Calculated properties

Calculations on H2 adsorbed on a full inhibitor layer of ethanol (bound by EtOH + OH* → C2H5O* + H2O; 3.4 per nm²) on amorphous SiO2 with 4.1 OH per 100 Å² of surface (supercell area of 1.45 nm²) with r²SCAN+rVV10 (remark: one patch of a glass that a learned potential made; the slab has a lower form) yield an adsorption-induced dipole moment per cell, positive if its positive end points away from the surface of -0.03 e Å, a ΔZPE for adsorption of 0.04 eV and an entropy of adsorption in the harmonic approximation at 250 °C and 1 bar of -63 J/(mol K). Calculations on the H-elimination step cyclo[C(CC)CHCHC(CH2)CHCH]* → cyclo[C(CC)CHCHC(CH)CHCH]* + H* on an Ru(0001) slab with rev-vdW-DF2 (remark: this method missed its lab check) yield a reaction barrier measured from the adsorbed reactant of 0.60 eV. Calculations on Bi on Si's site next to interstitial N in diamond cubic Si (space group Fd-3m) (charge +1, Cs symmetry, local vibrational mode: the 3rd highest of 3, mostly of atoms other than the defect's N) with r2SCAN yield a fractional contribution to the mode kinetic energy from a Si neighbour 1.75 Å away from the N of the defect of 0.42, a fractional contribution to the mode kinetic energy from a Si neighbour 1.74 Å away from the N of the defect of 0.24 and a fractional contribution to the mode kinetic energy from a Si neighbour 1.73 Å away from the N of the defect of 0.14. Calculations on an O atom (bonded to 1 Ga and 3 Zn; 3.26 Å from the defect) at an O vacancy holding one H (charge -1; as H on metal; the missing O was bonded to 2 In and 1 Zn; nearest metals Zn at 1.4 Å, Ga at 1.5 Å, In at 2.4 Å, Zn at 2.9 Å and Zn at 3.5 Å) in amorphous InGaZnO4 (cooled at 3 K/ps) with r2SCAN (remark: not checked against measurements; a learned potential made the glass; metals trap two of the electrons, and in HSE06 such forms are almost never as stable as charge +1; without the cell's charged background, about 0.2 eV higher per unit of positive charge; with the core hole its sign may differ) yield an initial-state chemical shift of the O 1s binding energy from its mean in the defect-free film of 0.03 eV and an O 1s binding energy shift without final-state effects, relative to the same atom in the absence of the defect of -0.17 eV. With transition-state theory on r²SCAN+rVV10, we obtain for dicarbonyl(methylcyclopentadienyl)(nitrosyl)molybdenum adsorbed on a full inhibitor layer of bis(dimethylamino)dimethylsilane (bound by SiMe2(NMe2)2 → SiC6H17N2* + ½ H2; 2.0 per nm²), less one molecule per cell, on clean molybdenum (110) surface (10 Pa gas pressure, 1.54 nm² cell) (remark: not checked against measurements; the adsorbed molecule has taken so much charge that it has all but reacted; with estimated vibrations) a log10 of the equilibrium fractional coverage by the intact molecule at 250 °C, ignoring reactions of 0.0. Calculations on a vacancy on the silicon sublattice in zinc-blende Si0.5Ge0.5 (an ordered alloy, charge -2, spin 1, about C3v symmetry, nucleus: Ge with 3 Si at 2.41 to 2.44 Å, with the most spin, mean of 3 alike) with r²SCAN on HSE06 geometries (remark: the ground state is unsure; the isotropic part lacks core polarization) yield an a_iso(⁷³Ge) of -103 MHz and a uniaxial part (A∥ − A_iso)/2 of the Ge-73 hyperfine tensor of -6.15 MHz. Calculations on an unsupported (101) nanosheet comprising 5 cationic layers of t-HfO2 (P42/nmc) (indexed with a = 3.6 Å, b = 3.6 Å, c = 5.2 Å, coverage of 5 H2O per 45 Å² on each surface) with r²SCAN+rVV10 (remark: the same calculation in HSE06 missed its lab check; it may have no barrier to the lower form; some molecules are loosely bound and turn easily; sensitive to the arrangement of H; only metastable; the k-mesh can miss a band edge) yield an IP (bulk VBM, average of both sides) of 7.09 eV. Calculations on the removal of one surface atom as H2O(g) on initially bare wurtzite ZnO(10-10), after adsorbing 4.5 HF per nm² (1.34 nm² cell) with r²SCAN+rVV10 (remark: not checked against measurements; a rebuilt layer, which a real surface needn't reach; an upper bound) yield a ΔE_removal at the most favorable site found, with any ligands drawn from the surface of 1.67 eV.